Calculated properties

beryllium- and germanium-codoped wurtzite GaN, with 16.7% and 16.7% of cation sites occupied, respectively, fully relaxed Ga32Be8Ge8N48 supercell, one special quasi-random structure by GGA-PBEsol (remark: the same calculation in r2SCAN+rVV10 missed its lab check) -> high-frequency dielectric constant perpendicular to the c axis 5.78, extraordinary component of the high-frequency dielectric tensor, E ∥ c 6.00
slab model of the tetragonal HfO2 (101) surface (P42/nmc, free-standing, 5 cation layers), planes indexed using lattice constants 3.6, 3.6, 5.2 Å, after adsorption of 3 HCl on each face of the 45 Å² cell by one-shot HSE06 on r2SCAN+rVV10 orbitals and geometries (remark: not checked against measurements; the bare film is only metastable; it may have no barrier to the lower form; only metastable) -> mean HCl uptake energy per molecule, relative to the adsorbate-free film (negative if downhill) -1.103 eV
a-In–Ga–Zn–O with cation ratio In:Ga:Zn = 2:1:1, O atom (bonded to 2 In, 1 Ga and 1 Zn; 3.27 Å from the defect) at interstitial H (charge -1; as H on metal; nearest metals In at 1.8 Å, In at 2.7 Å, Zn at 2.8 Å, Zn at 2.9 Å and Zn at 3.5 Å) by HSE06 on r2SCAN geometries (remark: such values missed their lab check; a learned potential made the glass; usually not the lowest form at this charge) -> ¹⁷O NMR quadrupolar coupling parameter C_Q 1.34 MHz
W(CH3)6(a) → W(CH2)(CH3)5(a) + H(a) on Si-terminated t-WSi2(112) predosed to a coverage of 6.4 Cl atoms/nm², slab cell with a surface area of 1.24 nm² by rev-vdW-DF2 (remark: this method missed its lab check on clean surfaces' barriers; the surface itself rearranges; an adsorbed state may be short-lived; only a state on top of the layer, and a chemisorbed one may have been missed; the layer has a lower arrangement that the search missed; the layer rearranges into a higher form than its reference, and a lower one may exist; may include a further rebuilding of the surface; only an estimate, as no saddle converged) -> activation energy from the adsorbed reactant 1.03 eV
Hf-N bond breaking by aqueous HCl etchant on surface-oxidized Hf nitride (surface cluster model HfF3-NHHf(OH)3), 3 extra explicit H2O, [preassociated etchant] = 1 M, via initial coordination of the entering group to the metal by ωB97M-V/SMD//B3LYP-D4 (remark: this method missed its lab check; includes the metal's uptake of water; the metal may hold too few waters; forms with a further bridge, which can be much lower, were left out) -> Gibbs free energy of association of the separated reactants into the reactant complex at 25 °C -200.4 kJ/mol, Gibbs free energy of the first transition state (Hf-Cl bond formation) relative to the separated reactants at 25 °C -173.0 kJ/mol, relative free energy of the pre-cleavage intermediate carrying a new non-aqua ligand on the metal (25 °C, sum of isolated reactants set to zero) -227.0 kJ/mol, Gibbs free energy of TS2 (Hf–N bond cleavage) relative to the separated reactants at 25 °C -160.5 kJ/mol, free energy of the product complex with respect to the isolated reactants at 25 °C -263.1 kJ/mol
aqueous cleavage of the Si-O bond of SiH2(SiH3)-OH (a cluster model of silicon) by OH⁻, associative attack at 1 molar etchant, with 3 more water molecules included explicitly by DLPNO-CCSD(T)/CBS//B3LYP-D4 plus ωB97M-V/SMD solvation (remark: this method missed its lab check) -> activation free energy at 25 °C (largest rise from the reactants or any earlier minimum) 58.9 kJ/mol, log₁₀(k_TST/s⁻¹) per bond (25 °C, [etchant] = 1 M) 2.5
amorphous gallium zinc oxide with an atomic Ga:Zn ratio of 1:2, O atom (bonded to 3 Zn; 3.40 Å from the defect) at an O vacancy (charge +2; the missing O was bonded to 2 Ga and 1 Zn; nearest metals Zn at 2.8 Å, Ga at 2.9 Å, Ga at 3.0 Å, Zn at 3.0 Å and Ga at 3.3 Å) by r²SCAN (remark: not checked against measurements; a learned potential made the glass; includes a lasting rearrangement of the glass; without the cell's charged background, about 0.2 eV higher per unit of positive charge; with the core hole its sign may differ) -> initial-state oxygen 1s core-electron binding energy minus its mean value in the film without defects -0.56 eV, initial-state oxygen 1s core-electron binding energy minus that of the same atom without the defect 0.12 eV
an O vacancy near the interface of nitrided SiO2 on the polar faces of 4H-SiC, 0.6 Å into the amorphous SiO2 from interface 2, the C face, (000-1), of 4H-SiC against nitrided SiO2, total charge +1, reaction: among the atoms of Si-H-C, a step that breaks C-H and forms C-Si and O-H by HSE (remark: one path at one site in one model; a more direct path may be much lower; the products have a lower arrangement; not checked against measurements) -> barrier height for the reverse reaction 1.92 eV